Computed values

## GaAs$_{0.25}$Sb$_{0.75}$/Al$_{0.4375}$Ga$_{0.5625}$As$_{0.25}$Sb$_{0.75}$ heterostructure, (001) orientation, at the in-plane lattice constant of InP
HSE06 + spin-orbit coupling results
conduction band offset E$_c$(Al$_{0.4375}$Ga$_{0.5625}$As$_{0.25}$Sb$_{0.75}$) − E$_c$(GaAs$_{0.25}$Sb$_{0.75}$): 0.336 eV
valence band offset E$_v$(GaAs$_{0.25}$Sb$_{0.75}$) − E$_v$(Al$_{0.4375}$Ga$_{0.5625}$As$_{0.25}$Sb$_{0.75}$): 0.185 eV
theoretical E$_g$(GaAs$_{0.25}$Sb$_{0.75}$): 0.634 eV
theoretical E$_g$(Al$_{0.4375}$Ga$_{0.5625}$As$_{0.25}$Sb$_{0.75}$): 1.15 eV